DFT results

With ωB97M-V//ωB97X-D3(BJ), we obtain for the gas-phase ligand-exchange reaction SiHCl$_{3}$ + SiH$_{3}$N(CH$_{3}$)$_{2}$ → SiHCl$_{2}$N(CH$_{3}$)$_{2}$ + SiH$_{3}$Cl an Eckart tunneling correction factor for the highest transition state at 100 °C of 1, an Eckart tunneling correction factor for the highest transition state at 200 °C of 1, an Eckart tunneling correction factor for the highest transition state at 300 °C of 1 and an Eckart tunneling correction factor for the highest transition state at 400 °C of 1.
With ωB97M-V//ωB97X-D3(BJ), we obtain for the gas-phase reaction of Co(CO)$_{3}$ with HCl giving the oxidative-addition product CoHCl(CO)$_{3}$ an Eckart tunneling correction factor for the highest transition state at 100 °C of 1, an Eckart tunneling correction factor for the highest transition state at 200 °C of 1, an Eckart tunneling correction factor for the highest transition state at 300 °C of 1 and an Eckart tunneling correction factor for the highest transition state at 400 °C of 1.
With ωB97M-V//ωB97X-D3(BJ), we obtain for the gas-phase reaction HfCpCl3 + SiH(OSiH3)3 → Hf(Si(OSiH3)3)Cl3 + CpH (second reactant: a molecular model of a hydride; surface modeled: silica) (remark: another of the model's groups binds in the highest saddle, which may lie too low) an Eckart tunneling correction factor for the highest transition state at 100 °C of 1, an Eckart tunneling correction factor for the highest transition state at 200 °C of 1, an Eckart tunneling correction factor for the highest transition state at 300 °C of 1 and an Eckart tunneling correction factor for the highest transition state at 400 °C of 1.
Calculations on the gas-phase reaction Si(CH3)3(NHSi(CH3)3) + cyclo[CH2SiH2CH2SiH2] → Si(CH3)3(CH2SiH2CH2SiH2NHSi(CH3)3) (second reactant: a molecular model of a carbosilane ring of two Si; surface modeled: a low-k organosilicate) with ωB97M-V//ωB97X-D3(BJ) yield an Eckart tunneling correction factor for the highest transition state at 100 °C of 1, an Eckart tunneling correction factor for the highest transition state at 200 °C of 1, an Eckart tunneling correction factor for the highest transition state at 300 °C of 1 and an Eckart tunneling correction factor for the highest transition state at 400 °C of 1.
Calculations on the gas-phase abstraction Cu(iPr-amd) + OH → Cu(CH3CH(CH3)NC(CH2)NCH(CH3)CH3) + H2O (iPr-amd: N,N'-diisopropylacetamidinate) with ωB97M-V//ωB97X-D3(BJ) yield an Eckart tunneling correction factor for the highest transition state at 100 °C of 1, an Eckart tunneling correction factor for the highest transition state at 200 °C of 1, an Eckart tunneling correction factor for the highest transition state at 300 °C of 1 and an Eckart tunneling correction factor for the highest transition state at 400 °C of 1.
Calculations on the gas-phase reaction Hf(CH3)2Cp2 + cyclo[OSiH2OSiH2] → Hf(OSiH2OSiH2(cyclo[CHCHCHCHCH]))(CH3)2Cp (second reactant: a molecular model of a siloxane ring of two Si; surface modeled: silica) with ωB97M-V//ωB97X-D3(BJ) yield an Eckart tunneling correction factor for the highest transition state at 100 °C of 1, an Eckart tunneling correction factor for the highest transition state at 200 °C of 1, an Eckart tunneling correction factor for the highest transition state at 300 °C of 1 and an Eckart tunneling correction factor for the highest transition state at 400 °C of 1.
Calculations on the gas-phase protolysis SiCl4 + HI → SiCl3I + HCl with ωB97M-V//ωB97X-D3(BJ) yield an Eckart tunneling correction factor for the highest transition state at 100 °C of 1.1, an Eckart tunneling correction factor for the highest transition state at 200 °C of 1.1, an Eckart tunneling correction factor for the highest transition state at 300 °C of 1.1 and an Eckart tunneling correction factor for the highest transition state at 400 °C of 1.
Calculations on the gas-phase oxidative addition Ru(CH2CHCHCH2)(CO)2 + SiH2Cl2 → RuH(CH2CHCHCH2)(SiHCl2)(CO)2 with ωB97M-V//ωB97X-D3(BJ) yield an Eckart tunneling correction factor for the highest transition state at 100 °C of 1.1, an Eckart tunneling correction factor for the highest transition state at 200 °C of 1.1, an Eckart tunneling correction factor for the highest transition state at 300 °C of 1 and an Eckart tunneling correction factor for the highest transition state at 400 °C of 1.
Calculations on the gas-phase reaction Si(CH3)2(N(CH3)2)2 + Si(OH)2(OSiH3)2 → Si(CH3)2(N(CH3)2)(OSi(OH)(OSiH3)2) + HN(CH3)2 (second reactant: a molecular model of a geminal silanol; surface modeled: silica) with ωB97M-V//ωB97X-D3(BJ) yield an Eckart tunneling correction factor for the highest transition state at 100 °C of 1, an Eckart tunneling correction factor for the highest transition state at 200 °C of 1, an Eckart tunneling correction factor for the highest transition state at 300 °C of 1 and an Eckart tunneling correction factor for the highest transition state at 400 °C of 1.
With ωB97M-V//ωB97X-D3(BJ), we obtain for the gas-phase ligand-exchange reaction MoO$_{2}$Br$_{2}$ + Al(C$_{2}$H$_{5}$)$_{3}$ → MoO$_{2}$(C$_{2}$H$_{5}$)Br + Al(C$_{2}$H$_{5}$)$_{2}$Br an Eckart tunneling correction factor for the highest transition state at 100 °C of 1, an Eckart tunneling correction factor for the highest transition state at 200 °C of 1, an Eckart tunneling correction factor for the highest transition state at 300 °C of 1 and an Eckart tunneling correction factor for the highest transition state at 400 °C of 1.
With ωB97M-V//ωB97X-D3(BJ), we obtain for the insertion reaction TiBr$_{4}$ + SiCl$_{2}$ → Ti(SiBrCl$_{2}$)Br$_{3}$ in the gas phase an Eckart tunneling correction factor for the highest transition state at 100 °C of 1, an Eckart tunneling correction factor for the highest transition state at 200 °C of 1, an Eckart tunneling correction factor for the highest transition state at 300 °C of 1 and an Eckart tunneling correction factor for the highest transition state at 400 °C of 1.
Calculations on the gas-phase reaction HF + SiH3OSiOSiH3 → SiHF(OSiH3)2 (second reactant: a molecular model of a twofold Si, which is a silylene; surface modeled: silica) with ωB97M-V//ωB97X-D3(BJ) yield an Eckart tunneling correction factor for the highest transition state at 100 °C of 3.4, an Eckart tunneling correction factor for the highest transition state at 200 °C of 2, an Eckart tunneling correction factor for the highest transition state at 300 °C of 1.6 and an Eckart tunneling correction factor for the highest transition state at 400 °C of 1.4.
With ωB97M-V//ωB97X-D3(BJ), we obtain for the gas-phase protolysis TaCl5 + HCOOH → Ta(HCOO)Cl4 + HCl an Eckart tunneling correction factor for the highest transition state at 100 °C of 1, an Eckart tunneling correction factor for the highest transition state at 200 °C of 1, an Eckart tunneling correction factor for the highest transition state at 300 °C of 1 and an Eckart tunneling correction factor for the highest transition state at 400 °C of 1.
Calculations on the gas-phase reaction C6H5NH2 + SiH(NH2)3 → H2 + Si(NH2)3(NHC6H5) (second reactant: a molecular model of a hydride on nitride; surface modeled: silicon nitride) with ωB97M-V//ωB97X-D3(BJ) yield an Eckart tunneling correction factor for the highest transition state at 100 °C of 4.2, an Eckart tunneling correction factor for the highest transition state at 200 °C of 2.2, an Eckart tunneling correction factor for the highest transition state at 300 °C of 1.7 and an Eckart tunneling correction factor for the highest transition state at 400 °C of 1.4.
With ωB97M-V//ωB97X-D3(BJ), we obtain for the gas-phase ligand exchange Mo(N(CH3)2)4 + BH3 → MoH(N(CH3)2)3 + BH2N(CH3)2 a singlet-path transmission coefficient κ (Eckart tunneling, highest TS, 100 °C) of 1, a singlet-path transmission coefficient κ (Eckart tunneling, highest TS, 200 °C) of 1, a singlet-path transmission coefficient κ (Eckart tunneling, highest TS, 300 °C) of 1 and a singlet-path transmission coefficient κ (Eckart tunneling, highest TS, 400 °C) of 1.
With ωB97M-V//ωB97X-D3(BJ), we obtain for Ni(CH$_{2}$CHCH$_{2}$)$_{2}$ + CH$_{3}$OH → Ni(CH$_{2}$CHCH$_{2}$)(CH$_{3}$O) + CH$_{3}$CHCH$_{2}$ (gas-phase protonolysis) an Eckart tunneling correction factor for the highest transition state at 100 °C of 1, an Eckart tunneling correction factor for the highest transition state at 200 °C of 1, an Eckart tunneling correction factor for the highest transition state at 300 °C of 1 and an Eckart tunneling correction factor for the highest transition state at 400 °C of 1.
With ωB97M-V//ωB97X-D3(BJ), we obtain for the gas-phase formation of Al(C$_{2}$H$_{5}$)$_{2}$(SiH$_{3}$) and SiH$_{3}$CH$_{2}$CH$_{3}$ from Al(C$_{2}$H$_{5}$)$_{3}$ and Si$_{2}$H$_{6}$ by silylation an Eckart tunneling correction factor for the highest transition state at 100 °C of 1.1, an Eckart tunneling correction factor for the highest transition state at 200 °C of 1, an Eckart tunneling correction factor for the highest transition state at 300 °C of 1 and an Eckart tunneling correction factor for the highest transition state at 400 °C of 1.
With ωB97M-V//ωB97X-D3(BJ), we obtain for the gas-phase ligand exchange SiH3N(CH3)2 + SiH2I2 → SiH3I + SiH2IN(CH3)2 an Eckart tunneling correction factor for the highest transition state at 100 °C of 1, an Eckart tunneling correction factor for the highest transition state at 200 °C of 1, an Eckart tunneling correction factor for the highest transition state at 300 °C of 1 and an Eckart tunneling correction factor for the highest transition state at 400 °C of 1.
With ωB97M-V//ωB97X-D3(BJ), we obtain for the gas-phase ligand-exchange reaction WF$_{6}$ + AlH$_{3}$ → WHF$_{5}$ + AlH$_{2}$F an Eckart tunneling correction factor for the highest transition state at 100 °C of 1, an Eckart tunneling correction factor for the highest transition state at 200 °C of 1, an Eckart tunneling correction factor for the highest transition state at 300 °C of 1 and an Eckart tunneling correction factor for the highest transition state at 400 °C of 1.
With ωB97M-V//ωB97X-D3(BJ), we obtain for the gas-phase oxidative addition Mo(CH2CHCH2)Cp(CO) + H2O → MoH(CH2CHCH2)Cp(OH)(CO) an Eckart tunneling correction factor for the highest transition state at 100 °C of 3.3, an Eckart tunneling correction factor for the highest transition state at 200 °C of 2, an Eckart tunneling correction factor for the highest transition state at 300 °C of 1.6 and an Eckart tunneling correction factor for the highest transition state at 400 °C of 1.4.
Calculations on the vapor-phase conversion of AlCl3 and SiH2I2 into AlCl2I and SiH2ClI by exchange of ligands with ωB97M-V//ωB97X-D3(BJ) yield an Eckart tunneling correction factor for the highest transition state at 100 °C of 1, an Eckart tunneling correction factor for the highest transition state at 200 °C of 1, an Eckart tunneling correction factor for the highest transition state at 300 °C of 1 and an Eckart tunneling correction factor for the highest transition state at 400 °C of 1.
With ωB97M-V//ωB97X-D3(BJ), we obtain for the gas-phase reaction Ru(dmbd)(CO)2 + Si(NH2)(OSiH3)3 → RuH(NHSi(OSiH3)3)(dmbd)(CO)2 (second reactant: a molecular model of an amino group on oxide; surface modeled: silicon oxynitride; dmbd: 2,3-dimethylbutadiene) an Eckart tunneling correction factor for the highest transition state at 100 °C of 2.3, an Eckart tunneling correction factor for the highest transition state at 200 °C of 1.7, an Eckart tunneling correction factor for the highest transition state at 300 °C of 1.4 and an Eckart tunneling correction factor for the highest transition state at 400 °C of 1.3.
Calculations on the gas-phase formation of Nb(SiH$_{3}$)F$_{4}$ and HF from NbF$_{5}$ and SiH$_{4}$ by silylation with ωB97M-V//ωB97X-D3(BJ) yield an Eckart tunneling correction factor for the highest transition state at 100 °C of 1.2, an Eckart tunneling correction factor for the highest transition state at 200 °C of 1.1, an Eckart tunneling correction factor for the highest transition state at 300 °C of 1.1 and an Eckart tunneling correction factor for the highest transition state at 400 °C of 1.1.
Calculations on the insertion reaction SiH$_{3}$N(CH$_{3}$)$_{2}$ + SiF$_{2}$ → CH$_{3}$N(CH$_{3}$)SiH$_{2}$SiHF$_{2}$ in the gas phase with ωB97M-V//ωB97X-D3(BJ) yield an Eckart tunneling correction factor for the highest transition state at 100 °C of 1.1, an Eckart tunneling correction factor for the highest transition state at 200 °C of 1.1, an Eckart tunneling correction factor for the highest transition state at 300 °C of 1 and an Eckart tunneling correction factor for the highest transition state at 400 °C of 1.
Calculations on the gas-phase oxidative addition Ru(C2H5)Cp(CO) + H2 → RuH2(C2H5)Cp(CO) with ωB97M-V//ωB97X-D3(BJ) yield an Eckart tunneling correction factor for the highest transition state at 100 °C of 1, an Eckart tunneling correction factor for the highest transition state at 200 °C of 1, an Eckart tunneling correction factor for the highest transition state at 300 °C of 1 and an Eckart tunneling correction factor for the highest transition state at 400 °C of 1.
Calculations on the gas-phase reaction NH3 + cyclo[OSiH2OSiH2] → NH2SiH2OSiH2OH (second reactant: a molecular model of a siloxane ring of two Si; surface modeled: silica) with ωB97M-V//ωB97X-D3(BJ) yield an Eckart tunneling correction factor for the highest transition state at 100 °C of 1, an Eckart tunneling correction factor for the highest transition state at 200 °C of 1, an Eckart tunneling correction factor for the highest transition state at 300 °C of 1 and an Eckart tunneling correction factor for the highest transition state at 400 °C of 1.
Calculations on the gas-phase reaction HfI4 + SiH3OH → Hf(OSiH3)I3 + HI (second reactant: a molecular model of a lone silanol, in its smallest model; surface modeled: silica) with ωB97M-V//ωB97X-D3(BJ) yield an Eckart tunneling correction factor for the highest transition state at 100 °C of 1, an Eckart tunneling correction factor for the highest transition state at 200 °C of 1, an Eckart tunneling correction factor for the highest transition state at 300 °C of 1 and an Eckart tunneling correction factor for the highest transition state at 400 °C of 1.
Calculations on the gas-phase abstraction Ni(tmeda)Cl2 + OH → Ni(CH3N(CH3)CH2CHN(CH3)CH3)Cl2 + H2O (tmeda: tetramethylethylenediamine) with ωB97M-V//ωB97X-D3(BJ) (remark: spin-contaminated) yield an Eckart tunneling correction factor for the highest transition state at 100 °C of 3.6, an Eckart tunneling correction factor for the highest transition state at 200 °C of 2.1, an Eckart tunneling correction factor for the highest transition state at 300 °C of 1.7 and an Eckart tunneling correction factor for the highest transition state at 400 °C of 1.4.
Calculations on the gas-phase reaction MoOCl4 + SiCl(OSiH3)3 → Mo(OSi(OSiH3)3)Cl5 (second reactant: a molecular model of a chloride; surface modeled: silica) with ωB97M-V//ωB97X-D3(BJ) yield an Eckart tunneling correction factor for the highest transition state at 100 °C of 1, an Eckart tunneling correction factor for the highest transition state at 200 °C of 1, an Eckart tunneling correction factor for the highest transition state at 300 °C of 1 and an Eckart tunneling correction factor for the highest transition state at 400 °C of 1.
Calculations on the gas-phase oxidative addition Rh(C2H4)(acac) + H2O → RhH(C2H4)(acac)(OH) (acac: acetylacetonate) with ωB97M-V//ωB97X-D3(BJ) yield an Eckart tunneling correction factor for the highest transition state at 100 °C of 1.9, an Eckart tunneling correction factor for the highest transition state at 200 °C of 1.5, an Eckart tunneling correction factor for the highest transition state at 300 °C of 1.3 and an Eckart tunneling correction factor for the highest transition state at 400 °C of 1.2.
With ωB97M-V//ωB97X-D3(BJ), we obtain for the gas-phase protolysis TaI5 + HCl → TaClI4 + HI an Eckart tunneling correction factor for the highest transition state at 100 °C of 1.3, an Eckart tunneling correction factor for the highest transition state at 200 °C of 1.2, an Eckart tunneling correction factor for the highest transition state at 300 °C of 1.1 and an Eckart tunneling correction factor for the highest transition state at 400 °C of 1.1.
Calculations on SnCl$_{4}$ + N$_{2}$H$_{4}$ → Sn(NH$_{2}$NH)Cl$_{3}$ + HCl (gas-phase protonolysis) with ωB97M-V//ωB97X-D3(BJ) yield an Eckart tunneling correction factor for the highest transition state at 100 °C of 1, an Eckart tunneling correction factor for the highest transition state at 200 °C of 1, an Eckart tunneling correction factor for the highest transition state at 300 °C of 1 and an Eckart tunneling correction factor for the highest transition state at 400 °C of 1.